DFT results

formula; symmetry; case; theory; effective mass of electrons [m_e]; experiment
AlTa8IO25; I-4; -; r²SCAN, without spin-orbit coupling, over all directions; 3.03; -
ScSnS3; C2/m; -; r²SCAN, without spin-orbit coupling, over all directions; 0.60; -
wurtzite ZnO; P63mc; -; HSE06 with spin-orbit coupling where it matters, over all directions; 0.26; electron mass = 0.27 m_e (wurtzite)
TlBa2NbO6; R-3; carriers: electrons; HSE06 with spin-orbit coupling where it matters, over all directions; 0.36; -